DFT results

Within GGA-PBEsol, a thin film exposing the (101) face of Ti2La3N6 (about 8 Å thick, orientation given in the ordered crystal's axes, with vanadium in place of the outermost titanium) is found to have a VBM depth below vacuum of 4.18 eV. Within revTPSS, the Al5P2As2Sb (11-20) surface (R3m) (8.0 Å slab) is found to have a VBM depth below vacuum of 5.24 eV. Within r²SCAN, the PbIn2HgCl4 (010) surface (C2/m) (6.5 Å slab) is found to have a VBM depth below vacuum of 5.31 eV. A two-dimensional structure of CaOBr (C2/m) (layer count 3) was studied in LDA, where its VBM depth below vacuum equals 7.97 eV. The (010) surface of Ag2S3 (Fdd2) (12.3 Å film) was studied in HSE, where its VBM depth below vacuum equals 5.95 eV. A sheet of Ga2TeS (P-3m1) (4 layers) was studied in HSE06+D3, where its VBM depth below vacuum equals 5.74 eV. Within MS2, a two-dimensional structure of MoWSe2Te2 (Cm) (thickness 1 layer) is found to have a VBM depth below vacuum of 5.06 eV. A two-dimensional structure of BiYO2I2 (P4mm) (layer count 3) was studied in LDA (remark: doubtful), where its VBM depth below vacuum equals 6.35 eV. Within N12, a sheet of ScBiTe3 (remark: doubtful) is found to have a VBM depth below vacuum of 5.52 eV. The (100) surface of Li2ZnSiS4 (I-4) (8.3 Å film) was studied in HSE, where its VBM depth below vacuum equals 6.94 eV. The (010) surface of Ba4PI5 (C2/m) (9.7 Å film) was studied in GGA-PBEsol, where its VBM depth below vacuum equals 3.94 eV. the Bi2Rb3Cs3 (11-20) surface (P3m1) (12.9 Å slab) was studied in HSE, where its VBM depth below vacuum equals 2.38 eV. the Al2PSb (110) surface (I-42d) (4.1 Å slab) was studied in BEEF-vdW, where its VBM depth below vacuum equals 5.77 eV. the BiAgYb (11-20) surface (P6_3mc) (9.6 Å slab) was studied in r²SCAN (remark: 4f levels left out), where its VBM depth below vacuum equals 3.90 eV. the Hf3Ca2O8 (110) surface (C2/m) (5.5 Å slab) was studied in GGA-PBEsol, where its VBM depth below vacuum equals 5.95 eV. the Zn2SnCs2Te4 (010) surface (C2/m) (4.5 Å slab) was studied in vdW-DF3-opt1, where its VBM depth below vacuum equals 4.38 eV.